Simulation summary

## clean Ru(0001), bis(diethylamino)silane adsorbed on a full inhibitor layer of aniline (bound by aniline → C6H6N* + ½ H2; 1.9 per nm²), 1.57 nm² supercell
rev-vdW-DF2//r²SCAN+rVV10 results
remark: not checked against measurements
energy of molecular adsorption, with negative values meaning bound: -1.91 eV

## clean Mo(110), MoCl5 adsorbed on a full inhibitor layer of CF3COOH (bound by CF3COOH → C2OF3* + O* + ½ H2; 3.9 per nm²), 1.54 nm² supercell
optB88-vdW//r²SCAN+rVV10 results
remark: not checked against measurements
energy of molecular adsorption, with negative values meaning bound: -0.83 eV

## bare TiN(100), tricarbonyl(trimethylenemethane)ruthenium adsorbed on a full inhibitor layer of butyltrihydroxysilane (bound by Si(nBu)(OH)3 → SiC4H11O3* + ½ H2; 5.6 per nm²), less one molecule per cell,, 1.78 nm² cell
optB88-vdW//r²SCAN+rVV10 results
remark: not checked against measurements
energy of molecular adsorption, with negative values meaning bound: -0.85 eV

## hydroxylated monoclinic HfO2(-111), with 2.3 terminal OH and 2.3 bridging OH per nm², MoO2Cl2 adsorbed, 1.31 nm² cell
rev-vdW-DF2//r²SCAN+rVV10 results
remark: not checked against measurements
energy of molecular adsorption, with negative values meaning bound: -1.89 eV

## a-Si₃N₄ surface bearing 4.3 NH₂ groups and 4.3 NH groups per nm², RuO4 adsorbed on a full inhibitor layer of methanesulfonic acid (bound by MeSO3H + NH2* → CH3SO3* + NH3; 3.4 per nm²), less one molecule per cell,, 1.16 nm² supercell
r²SCAN+rVV10 results
remark: not checked against measurements; one patch of a glass that a learned potential made; the slab has a lower form
energy of molecular adsorption, with negative values meaning bound: -0.72 eV

## SiOCH, modeled as methylated amorphous SiO₂ with 2.8 Si-CH₃ and 1.4 OH per nm², TiI4 adsorbed, 1.45 nm² supercell
r²SCAN+rVV10 results
remark: not checked against measurements; one patch of a glass that a learned potential made; the slab may have a lower form
energy of molecular adsorption, with negative values meaning bound: -0.60 eV

## clean W(110), HfCl4 adsorbed on a full inhibitor layer of (dimethylamino)dimethyl(octyl)silane (bound by SiMe2(nOct)(NMe2) → SiC11H26N* + CH3*; 1.3 per nm²), 1.48 nm² supercell
r²SCAN+rVV10 results
remark: not checked against measurements; it binds more strongly between the inhibitors
energy of molecular adsorption, with negative values meaning bound: -0.54 eV

## bare Cu(111), HfCl4 adsorbed on a full inhibitor layer of diethyl sulfide (bound by Et2S → C4H9S* + ½ H2; 2.7 per nm²), less one molecule per cell,, 1.48 nm² cell
r²SCAN+rVV10 results
remark: not checked against measurements
energy of molecular adsorption, with negative values meaning bound: -1.58 eV

## a-Al₂O₃ slab with 7.2 OH per nm² following Mo(C₆H₆)₂ → Mo(C₆H₆)(ads) + C₆H₆(g), H2 adsorbed, 1.11 nm² supercell
rev-vdW-DF2//r²SCAN+rVV10 results
remark: not checked against measurements; one patch of a glass that a learned potential made; the precursor's own reaction is doubtful; the slab has a lower form
energy of molecular adsorption, with negative values meaning bound: -0.30 eV

## bare Pt(111), tetrakis(dimethylamido)molybdenum adsorbed, 1.07 nm² cell
rev-vdW-DF2//r²SCAN+rVV10 results
remark: this method missed its lab check on desorption; its electronic state is in doubt
energy of molecular adsorption, with negative values meaning bound: -3.52 eV

## amorphous TiO₂ surface with an OH density of 4.1 nm⁻², H2O adsorbed on a full inhibitor layer of acetic acid (bound by AcOH + OH* → C2H3O2* + H2O; 4.1 per nm²), 1.46 nm² supercell
ωB97M-V//r²SCAN+rVV10 results
remark: r2SCAN+rVV10 missed its lab check on layers' densities and losses; includes a rearrangement of the surface; one patch of a glass that a learned potential made
energy of molecular adsorption, with negative values meaning bound: -0.55 eV

## hydroxylated monoclinic ZrO2(-111), with 4.5 bridging OH per nm², bis(ethylcyclopentadienyl)ruthenium adsorbed on a full inhibitor layer of ethanol (bound by EtOH + OH* → C2H5O* + H2O; 4.5 per nm²), less one molecule per cell,, 1.33 nm² cell
rev-vdW-DF2//r²SCAN+rVV10 results
remark: not checked against measurements
energy of molecular adsorption, with negative values meaning bound: -0.73 eV